DFT results

Compound  Symmetry  Case  Functional  Result
wurtzite cadmium(II) selenide  P63mc  ruthenium interstitial (Ru(i))  DD-RSH-CAM  nearest-neighbour Ru–Se distance, charge state +3 2.55 angstrom; nearest-neighbour Ru–Se distance, charge state +2 2.69 angstrom; nearest-neighbour Ru–Se distance, charge state +1 2.88 angstrom
2H-molybdenum(IV) selenide  -  ruthenium replacing molybdenum (RuMo)  HSE06  nearest-neighbour Ru–Se distance, charge state 0 2.41 angstrom; Ru off-site displacement, q = 0 0.30 angstrom; nearest-neighbour Ru–Se distance, charge state -1 2.42 angstrom; Ru off-site displacement, q = -1 0.31 angstrom
arsenic(III) selenide  C2/m  ruthenium replacing arsenic (RuAs), Wyckoff position 4i, 6-fold coordinated by Se, average bond length 2.68 Å  r2SCAN+rVV10  nearest-neighbour Ru–Se distance, charge state +1 2.46 angstrom; Ru off-site displacement, q = +1 0.16 angstrom; nearest-neighbour Ru–Se distance, charge state 0 2.49 angstrom; Ru off-site displacement, q = 0 0.19 angstrom; nearest-neighbour Ru–Se distance, charge state -1 2.47 angstrom; Ru off-site displacement, q = -1 0.20 angstrom